ferroelectric lithium tantalate, +1.5% axial strain in the [0001] direction
functional: PBEsol
remark: without LO-TO splitting
maximum zone-center phonon frequency (no LO-TO splitting): 897 cm^-1